DFT results

Formula	Space group	Case	Theory	Result
ordered Cd0.75Zn0.25S0.5Te0.5	Cmm2	-	DFT (LDA)	computed widest gap near the Fermi level 0.322 eV; computed gap between filled and empty levels 0.322 eV
(10-10)-oriented trigonal potassium hexafluorogermanate surface	-	9.7 Å thick film	PET-MAD-S 1.6 (machine-learned potential)	surface energy 0.27 J/m²